Task: estimate the WC result for PtFe in Pm-3m (on the lattice of MnFe).
Answer: density of states within about 0.2 eV of the Fermi level 1.252 states/eV per atom, mean Fermi velocity 4.331 10⁵ m/s, spin polarisation near the Fermi level -32.45 % and largest spin moment on one atom 1.878 μB
As measured, unstrained PtFe (CuAuI type, P4/mmm) has an ordered moment of 2.8 μB (for Fe, 300 K, atomically ordered).

Task: estimate the vdW-DF-cx result for RhSi in P21/c.
Answer: density of states within about 0.2 eV of the Fermi level 0.097 states/eV per atom

Q: What does rev-vdW-DF2 give for FeCl2 in R-3m?
A: The density of states within about 0.2 eV of the Fermi level is 0.808 states/eV per atom, the mean Fermi velocity is 1.497 10⁵ m/s, the spin polarisation near the Fermi level is -100 % and the largest spin moment on one atom is 3.498 μB.
Experimentally, FeCl2 (R-3m) has an ordered moment of 4.4 μB (hexagonal, for Fe, neutron diffraction).

Q: What does PBEsol give for MnSi in P213 (on the lattice of MnGe) (remark: doubtful)?
A: The density of states within about 0.2 eV of the Fermi level is 0.784 states/eV per atom.

Q: What does r²SCAN give for TiCoNiSi6 in I4mm (at 6 GPa)?
A: The density of states within about 0.2 eV of the Fermi level is 0.294 states/eV per atom.

Q: What does PW91 give for W2CoNi in Pmmm (+2.25% biaxial strain in the (001) plane)?
A: The density of states within about 0.2 eV of the Fermi level is 0.764 states/eV per atom and the mean Fermi velocity is 3.610 10⁵ m/s.

Task: estimate the LDA result for YCoGa5 in P4/mmm.
Answer: density of states within about 0.2 eV of the Fermi level 0.301 states/eV per atom

Task: estimate the r²SCAN result for an isolated sheet of WTe2 (+1.5% biaxial strain in its plane).
Answer: density of states within about 0.2 eV of the Fermi level 0.106 states/eV per atom, energy relative to the unstrained cell 6.805 meV/atom and mean in-plane stress, positive in tension 1.960 N/m

Task: estimate the r²SCAN result for CaIn2Si2 in P4mm (-1% biaxial strain in the (001) plane) (remark: doubtful).
Answer: density of states within about 0.2 eV of the Fermi level 0.132 states/eV per atom

Task: estimate the PBEsol result for an isolated sheet of CrTe2 (+0.8% uniaxial strain along a shortest lattice vector).
Answer: density of states within about 0.2 eV of the Fermi level 0.627 states/eV per atom, spin polarisation near the Fermi level 70.49 %, largest spin moment on one atom 2.463 μB, energy relative to the unstrained cell 0.182 meV/atom and uniaxial stress, positive in tension 0.327 N/m

Q: What does PBEsol give for Co5Ni in P2/m (+1.5% biaxial strain in the (001) plane, other dimensions held)?
A: The density of states within about 0.2 eV of the Fermi level is 1.130 states/eV per atom, the spin polarisation near the Fermi level is -73.47 %, the largest spin moment on one atom is 1.678 μB and the mean in-plane stress, positive in tension is 8.127 GPa.

Task: estimate the WC result for Mg2WB6 in P6/mmm.
Answer: density of states within about 0.2 eV of the Fermi level 0.247 states/eV per atom